Calculated properties

Compound, Symmetry, Case, Theory, Ionization energy [eV], observed
Ga2 Ge1 O5, P-1, (010) surface plane, r²SCAN+rVV10, 7.71, -
chalcopyrite CuBSe₂, I-42d, (110) surface plane, r²SCAN, 5.28, -
Ca₃VN₃ (calcium vanadium nitride), Cmcm, (010) surface plane, r²SCAN, 2.29, -
Ca2 Ga1 N4 Sb1, Pmn2₁, (110) surface plane, r²SCAN, 4.04, -
chalcopyrite CdGeP2, I-42d, (110) surface, r²SCAN+rVV10, 5.61, -
rutile MnF₂, P4₂/mnm, (110) surface plane, r²SCAN+U, 6.11, -
CaZn₂As₂ (calcium zinc arsenide), P-3m1, (10-11) surface plane, r²SCAN, 4.01, -
TlFeMo₂O₈ (thallium iron molybdenum oxide), P-3m1, (0001) surface plane, r²SCAN, 6.99, -
Sr₇W₄O₁₉ (strontium tungsten oxide), C2/m, (100) surface plane, r²SCAN+rVV10, 6.24, -
Sc4Cr2O9, P-3c1, (01-12) surface, r²SCAN, 4.39, -
Zn₃V₂O₈ (zinc vanadium oxide), Cmce, (130) surface plane, r²SCAN, 7.93, -
CdSe (cadmium selenide), P6₃mc, (11-20) surface plane, r²SCAN, 5.99, "CdSe (wurtzite, P63mc): ionisation energy = 6.62 eV (photothreshold)"